V_O–H pair near the SiO₂/GaN heterointerface on the polar faces, interface 2, GaN (0001̄) (N face)/amorphous SiO₂, d = 1.4 Å into the SiO₂ by HISS (remark: one site in one model; one charge is only metastable; the passivant doesn't stay bonded at the defect; the same calculation in HSE06 missed its lab check) -> thermodynamic charge transition level ε(+1/0) referenced to the GaN valence band maximum 4.77 eV
vacant O site near the boundary between Al₂O₃ and GaN(0001), interface 1, GaN (0001) (Ga face)/amorphous Al₂O₃, d = 1.1 Å into the Al₂O₃ by hybrid DFT (HSE06) (remark: one site in one model; a metastable level; includes a wider rearrangement of the stack; a lower structure may be missing; this method missed its lab check) -> thermodynamic charge transition level ε(+2/+1) referenced to the GaN valence band maximum 2.55 eV
V_N–F pair near the Si₃N₄/GaN heterointerface on the polar faces, interface 2, GaN (0001̄) (N face)/amorphous Si₃N₄, d = 1.4 Å into the Si₃N₄ by DFT (r2SCAN) (remark: one site in one model; the same calculation in HSE06 missed its lab check) -> thermodynamic charge transition level ε(+2/0) referenced to the GaN valence band maximum 1.26 eV
interstitial H near the interface of HfO2 on GaN(0001), 0.1 Å into the GaN from interface 2, the N face, (000-1), of GaN against HfO2, bonded to 1 N at charge +1, bonded to 3 Hf at charge -1 by hybrid DFT (HSE06) (remark: one site in one model; includes a wider rearrangement of the stack; not converged with the cell's size; this method missed its lab check) -> thermodynamic charge transition level ε(+1/-1) referenced to the GaN valence band maximum 2.43 eV, energy from the +1/-1 defect transition level up to the GaN CBM 0.78 eV, thermodynamic charge-state transition energy (+1/-1) measured from the valence band top of amorphous HfO₂ 3.12 eV, trap depth below the conduction band of amorphous HfO₂, +1/-1 transition 2.44 eV
Ga vacancy near the Al₂SiO₅/GaN(0001) interface, Ga-face GaN(0001)/Al₂SiO₅, interface no. 1, 3.5 Å on the GaN side by TASK (remark: one site in one model; the defect moves or rebonds away from this site; includes a wider rearrangement of the stack; an unsure charge correction; the same calculation in HSE06 missed its lab check) -> thermodynamic charge transition level ε(+4/+3) referenced to the GaN valence band maximum 0.26 eV